PBEsol gives the point defect v_La⁰ (site 1 of 2) in La₅AlSe₈ in I-4 (28-atom simulation cell) an average outward displacement of the defect's nearest neighbors of 0.161 Å and a largest host-atom relaxation distance of 0.877 Å.